Calculated properties

Compound & Case & Method & Remark & Result \\
\hline
HfCl4 adsorbed on fluorinated α-Al2O3(0001), with 15.3 bridging F per nm² & coverage 0.73 per nm², intact & rev-vdW-DF2//r2SCAN+rVV10 & not checked against measurements & adsorption energy, defined as E(adsorbate/surface) − E(surface) − E(free adsorbate) -0.30 eV \\
EtSH adsorbed on amorphous SiO2 with 4.1 Si-CH3 per nm² & coverage 0.69 per nm², intact & RPA@PBEsol//r2SCAN+rVV10 & not checked against measurements; one small patch, and a learned potential made the glass & adsorption energy, defined as E(adsorbate/surface) − E(surface) − E(free adsorbate) -0.39 eV \\
CH$_2$/CoSi$_2$(111) adsorption system, bare substrate with Si-Co-Si trilayer termination & coverage 0.91 per nm², intact & rev-vdW-DF2 & not checked against measurements & adsorption energy, defined as E(adsorbate/surface) − E(surface) − E(free adsorbate) -4.46 eV \\
cyclo-C(CH$_2$)CHCHCHCH adsorbed on Ir(211) & - & optB88-vdW//rev-vdW-DF2 & the same calculation in rev-vdW-DF2 missed its lab check & energy of adsorption (negative = exothermic) -3.85 eV; ΔE$_{form}$ (ref. CH$_4$(g) and H$_2$(g)) 3.92 eV \\
SiMe3(NMe2) adsorbed on fluorinated bixbyite In2O3(111), with 3.4 bridging F per nm² & coverage 0.56 per nm², intact & HSE06-D3//r2SCAN+rVV10 & not checked against measurements & adsorption energy, defined as E(adsorbate/surface) − E(surface) − E(free adsorbate) -1.37 eV \\
SiF2 adsorbed on Ru(0001), with a quarter layer of O in hcp hollows (2×2) & coverage 0.99 per nm², intact & rev-vdW-DF2 & not checked against measurements; a bond of the surface opens & adsorption energy, defined as E(adsorbate/surface) − E(surface) − E(free adsorbate) -2.74 eV \\
NiCl$_2$ on δ-Ni$_2$Si(100), Ni-terminated, in the b < a < c axis setting & - & RPBE//rev-vdW-DF2 & the same calculation in rev-vdW-DF2 missed its lab check & energy of adsorption (negative = exothermic) -2.74 eV; energy of formation from Ni(s), HCl(g) and H$_2$(g) -1.78 eV \\
WOCl on the (110) surface of tungsten & - & r2SCAN+rVV10//rev-vdW-DF2 & the same calculation in rev-vdW-DF2 missed its lab check & energy of adsorption (negative = exothermic) -6.76 eV; formation energy ΔE$_f$ with respect to solid tungsten and gaseous HCl, H$_2$O and H$_2$ -2.71 eV \\
HF on aminated monoclinic HfO$_2$(001) bearing 3.8 nm⁻² bridging NH$_2$ and 3.8 nm⁻² bridging OH & coverage 0.95 per nm², intact & RPA+rSE@PBEsol//r2SCAN+rVV10 & not checked against measurements; the surface is metastable, as it has a lower form; at best metastable, as a reacted form is lower in r2SCAN+rVV10 & adsorption energy, defined as E(adsorbate/surface) − E(surface) − E(free adsorbate) -0.41 eV \\
H2O adsorbed on Pt(111) & - & RPBE//rev-vdW-DF2 & the same calculation in rev-vdW-DF2 missed its lab check & energy of adsorption (negative = exothermic) 0.01 eV \\
RhCp(CO)2 adsorbed on Rh(111) & - & r2SCAN+rVV10//rev-vdW-DF2 & the same calculation in rev-vdW-DF2 missed its lab check; the slab's lower magnetic state isn't used & energy of adsorption (negative = exothermic) -3.64 eV; formation energy ΔE$_f$ with respect to solid rhodium and gaseous CH$_4$, H$_2$O and H$_2$ 7.80 eV \\
N$_2$ on the (321) surface of molybdenum & - & rev-vdW-DF2 & this method missed its lab check & energy of adsorption (negative = exothermic) -1.91 eV; ΔE$_{form}$ (ref. NH$_3$(g) and H$_2$(g)) -0.22 eV \\
phenol adsorbed on Si0.5Ge0.5(100)-(2×1), with one H on each dimer atom & coverage 0.82 per nm², intact & rev-vdW-DF2//r2SCAN+rVV10 & not checked against measurements; one random arrangement of the alloy & adsorption energy, defined as E(adsorbate/surface) − E(surface) − E(free adsorbate) -0.36 eV \\
GaEt3 adsorbed on bare InP(110) & coverage 0.68 per nm², intact & rev-vdW-DF2//r2SCAN+rVV10 & the same calculation in r2SCAN+rVV10 missed its lab check & adsorption energy, defined as E(adsorbate/surface) − E(surface) − E(free adsorbate) -1.27 eV \\
CH$_3$CH$_2$CH$_2$CH$_3$/NiAl(110) with mixed Al/Ni termination & - & optB88-vdW//rev-vdW-DF2 & the same calculation in rev-vdW-DF2 missed its lab check & energy of adsorption (negative = exothermic) -0.45 eV; ΔE$_{form}$ (ref. CH$_4$(g) and H$_2$(g)) 1.51 eV \\
H2S adsorbed on bare Si(100), with buckled dimers (p(2×2)) & coverage 0.85 per nm², intact & ωB97M-V//r2SCAN+rVV10 & the same calculation in r2SCAN+rVV10 missed its lab check; at best metastable, as a reacted form is lower in r2SCAN+rVV10 & adsorption energy, defined as E(adsorbate/surface) − E(surface) − E(free adsorbate) -0.98 eV \\
SiH2(NMe2)2 adsorbed on a free monolayer of MoS2 & coverage 0.72 per nm², intact & r2SCAN+rVV10 & not checked against measurements & adsorption energy, defined as E(adsorbate/surface) − E(surface) − E(free adsorbate) -0.46 eV \\
GaCl3 adsorbed on hydroxylated monoclinic ZrO2(-111), with 4.5 bridging OH per nm² & coverage 0.75 per nm², intact & ωB97M-V//r2SCAN+rVV10 & not checked against measurements; counts from the monomer, though the vapour can be largely dimers; a bond of the surface opens & adsorption energy, defined as E(adsorbate/surface) − E(surface) − E(free adsorbate) -2.97 eV \\
BCl3 adsorbed on bare wurtzite ZnO(10-10) & coverage 0.75 per nm², intact & rev-vdW-DF2//r2SCAN+rVV10 & not checked against measurements; at best metastable, as a reacted form is lower in r2SCAN+rVV10 & adsorption energy, defined as E(adsorbate/surface) − E(surface) − E(free adsorbate) -2.30 eV \\
AlH(CH$_3$)I/Al$_3$Sc(111) with mixed Al/Sc termination & - & optB88-vdW//rev-vdW-DF2 & the same calculation in rev-vdW-DF2 missed its lab check; some starts fell apart, so it may be short-lived & energy of adsorption (negative = exothermic) -1.91 eV; formation energy ΔE$_f$ with respect to solid aluminum and gaseous CH$_4$, HI and H$_2$ -2.01 eV \\
CH$_3$F adsorbate on a clean TiSi$_2$(001) substrate (C54 phase) & coverage 0.64 per nm², intact & r2SCAN+rVV10 & not checked against measurements; the thin slab distorts; the surface is metastable, as it has a lower form & adsorption energy, defined as E(adsorbate/surface) − E(surface) − E(free adsorbate) -0.72 eV \\
HCl on the (0001) surface of cobalt & - & rev-vdW-DF2 & this method missed its lab check & energy of adsorption (negative = exothermic) -0.23 eV \\
octafluorocyclobutane adsorbed on a free monolayer of h-BN & coverage 0.74 per nm², intact & HSE06-D3//r2SCAN+rVV10 & not checked against measurements & adsorption energy, defined as E(adsorbate/surface) − E(surface) − E(free adsorbate) -0.24 eV \\
AlMe2Cl adsorbed on β-Si3N4(0001) with 6.0 Cl and 6.0 NH per nm² & coverage 0.67 per nm², intact & RPA+rSE@PBEsol//r2SCAN+rVV10 & not checked against measurements; counts from the monomer, though the vapour can be largely dimers; at best metastable, as a reacted form is lower in r2SCAN+rVV10 & adsorption energy, defined as E(adsorbate/surface) − E(surface) − E(free adsorbate) -0.41 eV \\
F atom adsorbed on the Al-terminated Al$_3$Ta(110) surface & - & RPBE//rev-vdW-DF2 & the same calculation in rev-vdW-DF2 missed its lab check & energy of adsorption (negative = exothermic) -5.12 eV; ΔE$_{form}$ (ref. HF(g) and H$_2$(g)) -1.44 eV \\
MeSH adsorbed on bare Cu2O(111) & coverage 0.81 per nm², intact & ωB97M-V//r2SCAN+rVV10 & not checked against measurements & adsorption energy, defined as E(adsorbate/surface) − E(surface) − E(free adsorbate) -1.63 eV \\
ZrCp(NMe2)3 adsorbed on hydroxylated hexagonal La2O3(0001), with 10.0 OH per nm² & coverage 0.83 per nm², intact & HSE06-D3//r2SCAN+rVV10 & not checked against measurements; one of several forms of this termination; the surface is metastable, as it has a lower form & adsorption energy, defined as E(adsorbate/surface) − E(surface) − E(free adsorbate) -1.56 eV \\
SiH$_2$I$_2$ on Si-terminated tetragonal WSi$_2$(112) & - & rev-vdW-DF2 & this method missed its lab check & energy of adsorption (negative = exothermic) -0.63 eV; energy of formation from HI(g), SiH$_4$(g) and H$_2$(g) -1.97 eV \\
Sb(NMe2)3 adsorbed on bare Cu(111) & coverage 1.14 per nm², intact & r2SCAN+rVV10 & this method missed its lab check & adsorption energy, defined as E(adsorbate/surface) − E(surface) − E(free adsorbate) -2.04 eV \\
H2 adsorbed on Al/Co-terminated CoAl(110) & - & r2SCAN+rVV10//rev-vdW-DF2 & the same calculation in rev-vdW-DF2 missed its lab check; some starts fell apart, so it may be short-lived; the slab's lower magnetic state isn't used & energy of adsorption (negative = exothermic) -0.04 eV \\
SiMe3Cl adsorbed on bare MgO(100) & coverage 0.71 per nm², intact & RPBE-D3//r2SCAN+rVV10 & not checked against measurements; at best metastable, as a reacted form is lower in r2SCAN+rVV10 & adsorption energy, defined as E(adsorbate/surface) − E(surface) − E(free adsorbate) -0.61 eV \\
SiH2Cl2 adsorbed on GaN(0001), with OH on three in four of the top Ga atoms and H2O on the rest & coverage 0.95 per nm², intact & RPBE-D3//r2SCAN+rVV10 & not checked against measurements; the slab has an unscreened polarization field; the surface is metastable, as it has a lower form; at best metastable, as a reacted form is lower in r2SCAN+rVV10; a bond of the surface opens & adsorption energy, defined as E(adsorbate/surface) − E(surface) − E(free adsorbate) -0.25 eV \\